1. Nb5W2 in R-3m: PBEsol elastic tensor component C33 293.1 GPa, elastic tensor component C44 65.88 GPa, isotropic Poisson ratio (VRH) 0.395, speed of sound (longitudinal, polycrystalline) 4.916 km/s, transverse acoustic velocity vT in polycrystalline form 2.052 km/s, Debye characteristic temperature from elastic data 269.3 K
2. Ir2HgGa in Fm-3m: PET-MAD-S 1.6 (machine-learned potential) lowest zone-center optical phonon frequency (negative if imaginary) 98.05 cm^-1